Task: estimate the r2SCAN result for an O atom (bonded to 1 In, 2 Ga and 1 Zn; 3.74 Å from the defect) at an O vacancy holding one H (charge -1; as H on metal; the missing O was bonded to 1 In, 1 Ga and 1 Zn; nearest metals Zn at 2.2 Å, Ga at 2.2 Å, In at 2.5 Å, Ga at 2.8 Å and Zn at 3.1 Å) in a-In–Ga–Zn–O with cation ratio In:Ga:Zn = 1:4:1 (remark: such values missed their lab check; a learned potential made the glass; it may ionize in a larger cell; metals trap two of the electrons, and in HSE06 such forms are almost never as stable as charge +1).
Answer: NQCC C_Q for ¹⁷O 3.17 MHz and quadrupolar asymmetry 0.67

Task: estimate the r²SCAN + a Boltzmann size-effect model result for YCoSi<sub>2</sub> (space group Cmcm, no. 63) ((110) top surface, current in that plane and perpendicular to [001], single crystal with fully diffuse surfaces) (remark: not checked against measurements; its bulk resistivity comes from a calculation that missed its lab check).
Answer: electrical resistivity at T = 295 K for a square cross-section interconnect line with 5 nm width 152 μΩ·cm, electrical resistivity at T = 295 K for a square cross-section interconnect line with 10 nm width 110 μΩ·cm and electrical resistivity at T = 295 K for a square cross-section interconnect line with 20 nm width 89.3 μΩ·cm

Task: estimate the HSE06 on r²SCAN geometries result for an O atom (bonded to 1 In and 2 Ga; 2.85 Å from the defect) (the higher in coupling of 2 such) at an O vacancy holding two H (charge +2; as one H on metal and a hydroxyl; the missing O was bonded to 3 Ga; nearest metals Ga at 2.0 Å, Ga at 2.1 Å, Ga at 2.3 Å, Ga at 2.8 Å and Ga at 3.1 Å) in non-crystalline In-Ga oxide of metal composition In:Ga = 1:2 (remark: such values missed their lab check; a learned potential made the glass).
Answer: NQCC C_Q for ¹⁷O 5.25 MHz

Task: estimate the G0W0@ωB97X-D3(BJ)//ωB97X-D3(BJ) result for gaseous CF3 (name: trifluoromethyl radical) (remark: not checked against measurements).
Answer: electron binding energy of occupied level 1, numbered downward from the highest with degenerate levels taken together 11.3 eV, electron binding energy of occupied level 2, numbered downward from the highest with degenerate levels taken together 16.2 eV, electron binding energy of occupied level 3, numbered downward from the highest with degenerate levels taken together 16.8 eV, electron binding energy of occupied level 4, numbered downward from the highest with degenerate levels taken together 17.7 eV, electron binding energy of occupied level 5, numbered downward from the highest with degenerate levels taken together 19.2 eV and electron binding energy of occupied level 6, numbered downward from the highest with degenerate levels taken together 20.3 eV

Task: estimate the r2SCAN result for Be on Zr's site in HfZrO4 (space group P21) (an ordered alloy) (remark: this charge state isn't settled).
Answer: nearest-neighbour distance d<sub>NN</sub> of Be (neighbour: O), charge +3 1.66 Å, Δr(Be) from the lattice site, q = +3 0.84 Å, nearest-neighbour distance d<sub>NN</sub> of Be (neighbour: O), charge +2 1.67 Å, Δr(Be) from the lattice site, q = +2 0.62 Å, nearest-neighbour distance d<sub>NN</sub> of Be (neighbour: O), charge -1 1.54 Å and Δr(Be) from the lattice site, q = -1 1.08 Å

Task: estimate the RPBE//r²SCAN+rVV10 result for the reaction O-H* + WF6 → O-WF5* + HF (first ligand exchange) on α-quartz SiO2(0001) with 9.7 geminal silanols per nm² (1.44 nm² cell) (remark: r2SCAN+rVV10 missed its lab check on barriers; a lower path may exist).
Answer: barrier height ΔE‡ referenced to the adsorbed reactant state 1.52 eV, energy of the activated complex with the isolated reactants taken as zero 1.72 eV, ΔE‡_rev (from an intermediate) 0.34 eV and overall ΔE‡ including the desorption step (greatest rise from any state to any that follows it) 1.72 eV

Q: What does r2SCAN give for a Zn atom (bonded to 4 O; 2.81 Å from the defect) at an O vacancy holding one H (charge +1; as H on metal; the missing O was bonded to 1 Ga and 3 Zn; nearest metals Ga at 1.8 Å, Zn at 2.0 Å, Zn at 2.3 Å, Zn at 2.8 Å and Ga at 3.4 Å) in a-In–Ga–Zn–O with cation ratio In:Ga:Zn = 1:3:6 (remark: such values missed their lab check; a learned potential made the glass)?
A: The QCC C_Q for Zn-67 is 29.7 MHz and the quadrupolar asymmetry is 0.46.

Q: What does HSE06-D3(BJ)//r²SCAN+rVV10 with a ωB97M-V cluster correction give for the etch step (*Ge)3Ge(NH2) + H2O(g) → (*Ge)2Ge(NH2)(OH) + *GeH (H2O breaking the Ge-Ge back bond) on Ge(111), with one H on each top Ge atom (1.25 nm² cell) (remark: r2SCAN+rVV10 missed its lab check on barriers)?
A: The ΔE‡ relative to the adsorbed reactants is 2.30 eV, the transition-state energy minus the sum of the isolated reactant energies is 1.99 eV and the energy barrier for the reverse reaction is 1.22 eV.

Q: What does HISS + transition-state theory with a kT/h prefactor give for an N vacancy near the interface of Si3N4 on the polar faces of Al0.25Ga0.75N (1.4 Å into the amorphous Si3N4 from interface 2, the N face, (000-1), of Al0.25Ga0.75N against Si3N4, total charge +1, reaction: the N vacancy + H2 → 2 H on its cations) (remark: one path at one site in one model; the bonds that change differ from those named; the reactants have a lower arrangement; not checked against measurements)?
A: The decadic logarithm of the forward rate constant in 1/s, corrected for zero-point energy, at 125 °C is 3.0 and the decadic logarithm of the forward rate constant in 1/s, corrected for zero-point energy, at 400 °C is 7.3.

Q: What does DD-PBE0 on HSE06 geometries give for W substituting for Hf paired with a vacant O site in monoclinic HfO<sub>2</sub> (charge -1, spin 3/2, on the O site with 3 Hf at a mean 2.08 Å, about C1 symmetry, nucleus: O with 1 W at 2.13 Å and 3 Hf at 2.13 to 2.21 Å, 2.13 Å from the atom with the most spin)?
A: The isotropic part of the ¹⁷O hyperfine tensor is -2.26 MHz, the uniaxial hyperfine constant b of the oxygen-17 nucleus (A∥ = a + 2b) is 2.62 MHz, the quadrupolar coupling constant χ of oxygen-17 is -1.61 MHz and the spin density integrated over the atom's Voronoi cell is 0.138 electrons.

Task: estimate the rev-vdW-DF2 result for an ordered monolayer of the phosphonic acid C7H9O3P (R-PO(OH)2 → RPO3H* + ½ H2, R = benzyl) on bare TiN(100) (4.48 molecules per nm², 2 per cell).
Answer: average number of molecule–surface bonds 2 per molecule and mean O_ads–Ti_surf bond length 2.07 Å

Task: estimate the r²SCAN+rVV10 + harmonic transition-state theory on rescaled rev-vdW-DF2 geometries and vibrations result for inward diffusion of Cl at the Co/Si-terminated CoSi2(110) surface (1.2 Cl atoms/nm², from its most stable site on the surface to that up to 2.15 Å deep) (remark: not checked against measurements; a lower route may have been missed; the saddle leads to a state with a displaced host atom).
Answer: log₁₀(k/s⁻¹) at 200 °C -63.5, log₁₀(k/s⁻¹) at 300 °C -50.2 and log₁₀(k/s⁻¹) at 400 °C -40.9

Q: What does optB88-vdW//rev-vdW-DF2 give for the reaction CH2CN* → CHCN* + H* on Al/Ru-terminated RuAl(110) (remark: not checked against measurements)?
A: The reaction energy with each species adsorbed separately is 0.31 eV.

Task: estimate the HSE06 result for W substituting for C in Si<sub>2</sub>CN<sub>4</sub> (space group Aea2, no. 41) (remark: spin-orbit coupling matters here, and is left out; less sure for a partly filled d or f shell; the host's gap may be too narrow).
Answer: (−/2−) thermodynamic transition level above the valence band edge 3.99 eV and (−/2−) thermodynamic transition level below the conduction band edge 1.80 eV

Task: estimate the BEEF-vdW on rescaled rev-vdW-DF2 geometries result for the Ti<sub>5</sub>Si<sub>3</sub>(0001) slab with one Zr atom substituted at the Ti site 0.2 Å below its Si/Ti-terminated surface (remark: the same calculation in rev-vdW-DF2 missed its lab check on pure metals).
Answer: Zr_Ti defect formation energy with chemical potentials from solid Zr and solid Ti -0.09 eV and energy change on moving the impurity to this site from an equivalent site 5.1 Å below the surface 0.02 eV

Q: What does HSE06 give for interstitial Zr in monoclinic ZrO<sub>2</sub> (net spin 0 μB at charge +4 and 1 μB at charge +3) (remark: an unsure charge correction; such values missed their lab check)?
A: The Franck–Condon shift d<sub>FC</sub> in charge state +4, from the geometry of charge state +3 is 0.83 eV, the Huang–Rhys factor in charge state +4, starting from the geometry of charge state +3 is 15, the 1D effective phonon energy ħΩ, charge +4, +4/+3 CCD is 46 meV, the Franck–Condon shift d<sub>FC</sub> in charge state +3, from the geometry of charge state +4 is 0.84 eV, the Huang–Rhys factor in charge state +3, starting from the geometry of charge state +4 is 15 and the 1D effective phonon energy ħΩ, charge +3, +4/+3 CCD is 46 meV.

Q: What does r²SCAN+rVV10 give for the reaction HF(g) → F(surface) + 1/2 H2(g) on F/Si(100), coverage 13.5 F nm⁻², adsorbed on the clean p(2×2) buckled-dimer reconstruction (1.18 nm² cell) (remark: this method missed its lab check on metals; a rebuilt layer, which a real surface needn't reach)?
A: The integral reaction energy at this coverage, averaged from zero coverage is -1.74 eV.

Task: estimate the r2SCAN result for O vacancy in amorphous Ga–Zn–O with a cation ratio Ga:Zn of 5:1 (32 sampled sites that can trap electrons, Fermi level at the conduction band minimum) (remark: a learned potential made the glass; not checked against measurements).
Answer: fraction of sites with thermodynamically stable charge state +2 28 %

Task: estimate the r2SCAN result for interstitial Al in beta-Ga2O3 (space group C2/m) (charge +3).
Answer: 5th to 6th shortest Al–O interatomic distance 2.15 Å, Al–O stretching force constant for the 5th to 6th nearest O atoms -2.1 eV/Å², nearest-neighbor Al–Ga distance 2.50 Å and bond-stretching force constant k between Al and its nearest Ga neighbor 8.0 eV/Å²

Q: What does r2SCAN give for Ca on Ga's site next to Cd on Ga's site in wurtzite GaN (space group P63mc) (net spin 1 μB at charge -1 and 0 μB at charge -2, in a metastable form at charge -2) (remark: the pair isn't bound at some charges; such energies were too low in their lab check)?
A: The vertical PL energy, conduction band electron captured by the defect at q = -1 is 1.01 eV, the vertical photoionization energy for electron emission from charge state -2 is 1.77 eV, the vertical emission energy for radiative hole capture at charge state -2 is 0.59 eV and the vertical photoionization energy for hole emission from charge state -1 is 1.35 eV.

Task: estimate the rev-vdW-DF2//r²SCAN+rVV10 result for the reaction O-H* + Ti(OiPr)4 → O-Ti(OiPr)3* + iPrOH (first ligand exchange) on hydroxylated bixbyite In<sub>2</sub>O<sub>3</sub>(111) with 3.4 bridging OH/nm² (1.78 nm² cell) (remark: not checked against measurements; a more strongly bound state lies off this path).
Answer: E<sub>ads</sub> before reaction (negative = bound) -1.77 eV

Q: What does r2SCAN give for Pd diffusion via vacancies in TaN (space group P-6m2, no. 187) (on N's site, paired with a vacancy of N, rich limits set by the pure elements or spontaneous vacancies, ignoring other compounds) (remark: this method missed its lab check; diffusion in real samples may be far faster)?
A: The Q with thermal equilibrium vacancies (Ta-rich limit) is 5.65 eV and the Q with thermal equilibrium vacancies (N-rich limit) is 8.30 eV.

Q: What does LDA give for the Ruddlesden-Popper phase Sr<sub>4</sub>Ti<sub>3</sub>O<sub>10</sub> with 2 Zr substituted for Ti in a cell of 2 formula units (lowest arrangement found, stress-free, space group P21/c, the ideal Ruddlesden-Popper cell's axes a ≤ b) (remark: the same calculation in r2SCAN+rVV10 missed its lab check; the Ruddlesden-Popper cell can't hold tilts that may lower it)?
A: The soft-mode frequency along the a axis is 77 cm^-1, the polar soft-mode frequency ω<sub>SM</sub> along b is 77 cm^-1, the soft-mode frequency (E ∥ c) is 191 cm^-1, the relative contribution of the soft mode to the lattice dielectric constant along a is 0.11, the proportion of the ionic dielectric response along b arising from the soft phonon is 0.11 and the relative contribution of the soft mode to the lattice dielectric constant along c is 0.16.

Q: What does r2SCAN give for an In atom (with a share of the trapped electrons; neighbours O at 2.13, 2.25, 2.26 and 2.40 Å; nearest metal In at 2.89 Å; 1.94 Å from the defect) at an O vacancy with one H 3.7 Å away (charge -1; as H on metal; the missing O was bonded to 3 In; the metals nearest to the vacant site are In at 1.9 Å, In at 2.0 Å, In at 2.4 Å, In at 2.7 Å and Zn at 4.0 Å) in amorphous In-Zn oxide (In:Zn = 5:1) (remark: not checked against measurements; a learned potential made the glass; the structure isn't a minimum in HSE06; it may ionize in a larger cell; metals trap two of the electrons, and in HSE06 such forms are almost never as stable as charge +1; without the cell's charged background, about 0.2 eV higher per unit of positive charge; with the core hole its sign may differ)?
A: The initial-state ΔBE(In 1s) vs. the In mean in the defect-free film is 0.34 eV and the In 1s binding energy shift without final-state effects, relative to the same atom in the absence of the defect is 0.33 eV.

Task: estimate the transition-state theory on r²SCAN+rVV10 with PBEsol's prefactor result for a single Hf adatom on Ru(10-10) (remark: this method missed its lab check on barriers; the slab's magnetism may be an artefact).
Answer: hopping rate per path in the easiest direction at 25 °C 3.5e+10 s⁻¹ and hopping rate per path in the easiest direction at 100 °C 7.6e+10 s⁻¹

Task: estimate the ωB97X-D3(BJ) result for the post-reactive complex in the gas-phase reaction of AlCl2F with HF to give AlClF2 and HCl (singlet).
Answer: Al–Cl distance (bond broken in the reaction) 2.48 Å, aluminum-chlorine bond order from Mayer analysis for the bond that the reaction breaks 0.42, H–F distance (bond broken in the reaction) 2.50 Å, hydrogen-fluorine bond order from Mayer analysis for the bond that the reaction breaks 0.00, Al-F bond distance (bond that forms during the reaction) 1.66 Å and Mayer bond order of the Al–F bond formed in the reaction 1.07

Task: estimate the DD-r²SCAN result for N on C's site next to a vacancy of C in C (space group Fd-3m) (net spin 1 μB at charge 0 and 2 μB at charge -1) (remark: may be a broken-symmetry spin state; such values missed their lab check).
Answer: emission FWHM at 0 K for electron capture in charge state 0 0.22 eV and PL band width W(0 K) for hole capture by the -1 state 0.25 eV

Task: estimate the HSE06 (partly with r²SCAN force constants) + T-matrix and Boltzmann transport result for Mg substituting for Si in zinc-blende GeSi (space group F-43m, no. 216) (ordered model, neutral, 2 unpaired electrons, 1e20 defects/cm³) (remark: the same calculation in r2SCAN missed its lab check; leaves out scattering by the defect's spin or reorientation; the change in the bonds probably reaches beyond the atoms calculated; rough, as its electronic state depends on the k-points; the real, disordered material conducts heat much less well).
Answer: lattice thermal conductivity at 300 K with a boundary scattering length of 20 nm 7.34 W/(m·K), lattice thermal conductivity at 300 K with a boundary scattering length of 100 nm 13.8 W/(m·K) and lattice thermal conductivity at 300 K with a boundary scattering length of 1000 nm 23.4 W/(m·K)

Q: What does r²SCAN-D4//ωB97X-D3(BJ) give for the gas-phase adduct of Mo(CO)5 with H2S preceding oxidative addition to form MoH(SH)(CO)5 (singlet) (remark: not checked against measurements)?
A: The enthalpy relative to the separated reactants at 298 K is -97.0 kJ mol⁻¹.

Task: estimate the r2SCAN result for P on Ge's site next to Y on Ge's site in alpha-quartz GeO2 (space group P3121) (charge 0, C1 symmetry, local vibrational mode: the highest of 9, mainly a stretch of O-P) (remark: its lab check passed, but had no case like this).
Answer: change in harmonic vibrational frequency on ¹⁸O labelling of one ¹⁶O lying 1.49 Å from the P of the defect -35.9 cm^-1

Task: estimate the HISS + transition-state theory with a kT/h prefactor result for a near-interface Ga dangling bond with three As back-bonds at Al<sub>2</sub>O<sub>3</sub>/In<sub>0.5</sub>Ga<sub>0.5</sub>As(110) (0.8 Å into the In0.5Ga0.5As from interface 2, the lower (110) face of In0.5Ga0.5As against Al2O3, total charge 0, reaction: Ga-H → bare Ga + H in a nearby bond) (remark: one path at one site in one model; the bonds that change differ from those named; not checked against measurements).
Answer: decadic logarithm of the forward rate constant in 1/s, corrected for zero-point energy, at 125 °C -7.7 and decadic logarithm of the forward rate constant in 1/s, corrected for zero-point energy, at 400 °C 1.0

Task: estimate the r²SCAN ΔSCF on r²SCAN+rVV10 geometries result for a surface Pt atom (bonded to 9 Pt, and to N and 3 Si of the adsorbate; 0.1 Å below the adsorbate-free surface's top heavy atom) beside reacted trisilylamine (split into H3NSi3 (on Pt) and 6 × H (on Pt)) on bare Pt(111) (coverage 0.94 per nm²) (remark: its lab check passed, but had no case like this; other products may be lower).
Answer: BE(Pt 4f7/2) relative to the Fermi edge with single-line experimental calibration 71.35 eV, Pt 4f7/2 chemical shift referenced to the substrate's own Pt 4f7/2 line 0.29 eV, Pt 4f7/2 initial-state shift vs. the substrate line 0.15 eV and final-state term of ΔE<sub>B</sub>(Pt 4f7/2) relative to the substrate peak 0.14 eV